First-principles data

## GaAl₅Sb₂As₄ (Pmm2, orthorhombic)
DFT (PBE) results
hole effective mass (harmonic mean over directions): 0.199 m0
energy relative to the composition-weighted average of GaAl₅As₆ and GaAl₅Sb₆ in their Pmm2 forms: 16.13 meV/atom

## LaYTaNbO₈ (P2, monoclinic)
DFT (PBE) results
hole effective mass (harmonic mean over directions): 1.855 m0

## Mg₂PbO₄ (Fd3̄m, cubic)
DFT (PBE) results
hole effective mass (harmonic mean over directions): 1.577 m0
arithmetic mean of the Voigt and Reuss shear moduli: 51.83 GPa
E_VRH: 136.7 GPa
c11: 159.8 GPa
c12: 108.2 GPa
c44: 82.46 GPa

## KNaPdH₄ (I4̄m2, tetragonal)
r2SCAN meta-GGA results
remark: doubtful
hole effective mass (harmonic mean over directions): 3.163 m0